[r²SCAN] low-density amorphous InGaZnO4 (5.53 g/cm³), Zn atom (neighbours O at 1.87, 1.95 and 2.19 Å; H at 1.69 Å; nearest metal Ga at 2.91 Å; 1.69 Å from the defect) at an O vacancy holding one H (charge -1; as H on metal; the missing O was bonded to 1 Ga and 3 Zn; nearest metals Zn at 2.0 Å, Ga at 2.2 Å, Zn at 2.5 Å, Zn at 2.5 Å and Zn at 2.7 Å) (remark: not checked against measurements; a learned potential made the glass; it may ionize in a larger cell; metals trap two of the electrons, and in HSE06 such forms are almost never as stable as charge +1; without the cell's charged background, about 0.2 eV higher per unit of positive charge; with the core hole its sign may differ): initial-state Zn 1s binding-energy shift (relative to its element's mean in the defect-free film) = 0.83 eV, initial-state Zn 1s binding-energy shift (relative to the same atom without the defect) = 0.39 eV